DFT results

Task: estimate the HSE06 result for SrMn2As2 (P-3m1) (on the lattice of SrMn2P2) (remark: doubtful: it relaxed to a cell whose proportions differ from the given one's by over 8%).
Answer: net spin moment 2.0 Bohr magnetons per atom

Q: What does vdW-DF-C09 give for Cu3VSe3Te (No. 160)?
A: The reciprocal of the direction-averaged inverse hole effective mass is 0.506 mₑ.